tin substituting for gallium together with added hydrogen near the amorphous HfO2/amorphous InGaZnO4 interface (6.2 Å into the a-InGaZnO4 from interface 1) was studied in DFT-r2SCAN (remark: one site in one model; not checked against measurements), where its H binding energy relative to interstitial H 5.8 Å into a-InGaZnO4, positive if bound, E_F at the VBM of a-InGaZnO4 equals -0.59 eV, its binding energy relative to interstitial H 5.8 Å into amorphous InGaZnO4, bound positive, midgap Fermi level of amorphous InGaZnO4 equals -0.59 eV and its binding energy relative to interstitial H 5.8 Å into amorphous InGaZnO4, bound positive, Fermi level at the amorphous InGaZnO4 conduction band edge equals -0.59 eV.